Computed values

* Ni₂₅RhPt₅AuGe₃₀BAs(011) surface (space group Pm, No. 6): PET-MAD, on structures that it relaxed and DFT didn't (remark: on the Ge6BAs side of (011), O next to B, H to Ni and Pt) MLIP energy of adjacent coadsorbed H₂O fragments (MLIP-relaxed structures) -1.46 eV